Task: estimate the r²SCAN result for Ca2MoN3 [P-1].
Answer: distance to the next valence band 1.47 eV

Task: estimate the r²SCAN result for Ba₂Ag₂SeSF₂ [P4mm, #99].
Answer: distance to the next valence band 0.00 eV

Task: estimate the r²SCAN+rVV10 result for C₉H₁₀N₂OS [P2₁, #4].
Answer: distance to the next valence band 0.00 eV

Task: estimate the r²SCAN result for Pb3(PO4)2 [C2/c].
Answer: distance to the next valence band 0.14 eV

Task: estimate the r²SCAN+rVV10 result for CsTlGeBr₄ [I4mm, #107].
Answer: distance to the next valence band 1.89 eV

Q: What does r²SCAN give for Ba₄HfO₆ [R3̄c, #167]?
A: The distance to the next valence band is 0.09 eV.

Task: estimate the r²SCAN result for TlPd₂S₃ [R3̄m, #166].
Answer: distance to the next valence band 0.36 eV

Q: What does r²SCAN give for KY(NH₂)₄ [C2/c, #15]?
A: The distance to the next valence band is 0.00 eV.

Q: What does r²SCAN give for Y₃NCl₆ [P1̄, #2]?
A: The distance to the next valence band is 0.00 eV.

Q: What does r²SCAN give for LaMg3P3 [P63/mmc]?
A: The distance to the next valence band is 0.00 eV.

Task: estimate the r²SCAN result for Ca2GaVO6 [P21/c].
Answer: distance to the next valence band 0.00 eV

Task: estimate the r²SCAN result for rock-salt ScN [Fm3̄m, #225].
Answer: distance to the next valence band 0.00 eV

Q: What does r²SCAN+rVV10 give for C₉H₁₅NO₈ [P2₁, #4]?
A: The distance to the next valence band is 0.00 eV.

Q: What does r²SCAN+rVV10 give for Y₄N₂Te₃ [C2/m, #12]?
A: The distance to the next valence band is 0.20 eV.

Task: estimate the r²SCAN result for Rb₂Pb₂TeO₆ [C2/m, #12].
Answer: distance to the next valence band 0.92 eV

Task: estimate the r²SCAN+rVV10 result for AgAu₃S₂ [R3̄m, #166].
Answer: distance to the next valence band 0.00 eV